Calculated properties

CaSn2S3 [P-3m1] | r2SCAN meta-GGA | effective mass of electrons: 0.24 m₀
KGaPbS4 [I-4], lattice fixed to that of KGaSnS4 | GGA-PBEsol | effective mass of electrons: 0.58 m₀
Mg3Sc2O6 [R3m] | HSEsol | effective mass of electrons: 0.75 m₀
B8 BaO, under 4 GPa pressure | HSE06 hybrid DFT | effective mass of electrons: 0.52 m₀ [expt.: BaO (phase not stated) at ambient pressure: electron mass 0.59 m_e (600 K, Hall mobility)]
KAgGe2H6 [Pm] | r²SCAN+rVV10 | effective mass of electrons: 0.89 m₀
Cu2O [Pn-3m] | HSE06 hybrid DFT | effective mass of electrons: 0.84 m₀ [expt.: electron mass 1 m_e]
Al4PAsSb2 [Cm] | GGA-PBEsol | effective mass of electrons: 0.34 m₀
LiAgScAlSe4 [Ama2] | AK13 | effective mass of electrons: 0.60 m₀
KLiSn4Cl10 [I422], under 1.5 GPa pressure | GGA-PBEsol | effective mass of electrons: 0.54 m₀
Ga3AlP2SbAs [P1], at 1 GPa | r2SCAN meta-GGA | effective mass of electrons: 0.15 m₀
BaAu2GeS2Se2 [P21212], lattice fixed to that of SrAu2GeS2Se2 | r2SCAN meta-GGA | effective mass of electrons: 0.30 m₀
Ag2HgSiS2Te2 [C2] | r2SCAN meta-GGA | effective mass of electrons: 0.14 m₀
NaHg2GaS4 [I-42m] | GGA-PBEsol | effective mass of electrons: 0.12 m₀
Sr4TaNbN2O6 [Amm2] | r2SCAN meta-GGA (remark: doubtful) | effective mass of electrons: 0.34 m₀
Ge4SnSe2Te3 [R-3m] | optPBE-vdW (remark: doubtful) | effective mass of electrons: 0.12 m₀
Fr2PdH4 [I4/mmm] | r2SCAN meta-GGA | effective mass of electrons: 0.53 m₀
SnPtS4 [P3m1], -1% isotropic strain within the (0001) plane | rev-vdW-DF2 | effective mass of electrons: 0.54 m₀
BiSbO4 [I41/amd], lattice fixed to that of BiVO4 | r2SCAN meta-GGA (remark: doubtful: two programs disagree under PBEsol) | effective mass of electrons: 0.84 m₀
Li2Ta2SeTe3 [P3m1], under 1 GPa pressure | GGA-PBEsol | effective mass of electrons: 0.41 m₀
C6H10INO2 [P-1], under 4 GPa pressure | r²SCAN+D3(BJ) (remark: doubtful) | effective mass of electrons: 2.92 m₀
C4H9NO4Se [Pc] | DFT-LDA | effective mass of electrons: 2.96 m₀
PbSnS2 [Amm2], +1% isotropic strain within the (001) plane | DFT-LDA (remark: doubtful) | effective mass of electrons: 0.20 m₀
MgNbOsAl [F-43m] | r2SCAN meta-GGA | effective mass of electrons: 0.31 m₀
CsNbCl6 [F-43m] | SCAN | effective mass of electrons: 2.04 m₀
BaOCl [C2/m] | GGA-PBEsol | effective mass of electrons: 0.75 m₀
Na2LiCoH6 [Fm-3m] | r2SCAN meta-GGA | effective mass of electrons: 0.89 m₀
Mg3Ga2O6 [R3m], lattice fixed to that of Mg3In2O6 | HSEsol | effective mass of electrons: 0.28 m₀
K2Li2HfS4 [C2/m], on the lattice of K2Li2HfSe4 | rev-vdW-DF2 (remark: doubtful) | effective mass of electrons: 0.63 m₀
C3F3BrN2S3 [P21/m] | r²SCAN+D3(BJ) | effective mass of electrons: 3.53 m₀
HfSnO4 [P4/nmm] | HLE17 | effective mass of electrons: 0.28 m₀
Ba3As2Sb [P-62m] | rMS-RPBEl | effective mass of electrons: 0.28 m₀
CdZn3Se3Te [R3m] | GGA-PBEsol | effective mass of electrons: 0.07 m₀